Task: estimate the HSE06 (partly with r2SCAN force constants) + T-matrix result for interstitial W in 4H-SiC (P63mc) (4H polytype, neutral) (remark: not checked against measurements; from a small supercell, whose images affect the defect strongly).
Answer: minimum resonant phonon-scattering frequency, sharp or broad, from the phase shifts δ(ω) 4.4 THz

Task: estimate the r2SCAN + T-matrix result for V_Si in zincblende Ge0.5Si0.5 (F-43m, cubic) (modeled as ordered, charge state q = +2) (remark: not checked against measurements; the change in the bonds probably reaches beyond the atoms calculated; the real, disordered material conducts heat much less well; a lower structure may have been missed; this charge state may not be the stable one; rough, as an atom is too loosely held to be harmonic; sensitive to a small gap between the defect's levels).
Answer: minimum resonant phonon-scattering frequency, sharp or broad, from the phase shifts δ(ω) 1.4 THz